Calculated properties

## monoclinic CsK3NiO4 (Cm)
optPBE-vdW results
density of states within about 0.4 eV of the Fermi energy: 0.650 states/eV per atom
DOS spin polarization near E_F: -79.07 %
largest atomic spin magnetic moment: 0.827 Bohr magnetons

## Sc2ZrNi4Si4 (Immm)
HISS results
density of states within about 0.4 eV of the Fermi energy: 0.321 states/eV per atom

## tetragonal Mn2Fe5Ni7 (P4/mmm)
PBEsol+SOC results
density of states within about 0.4 eV of the Fermi energy: 1.043 states/eV per atom
largest atomic spin magnetic moment: 2.519 Bohr magnetons
maximum on-site orbital magnetic moment (absolute value): 0.052 Bohr magnetons

## monoclinic RuNi2Cu (Cm), substitutional Pt on the Cu site (Pt_Cu), 1 in 9
GGA-PBEsol results
density of states within about 0.4 eV of the Fermi energy: 1.385 states/eV per atom
DOS spin polarization near E_F: -14.72 %
largest atomic spin magnetic moment: 0.396 Bohr magnetons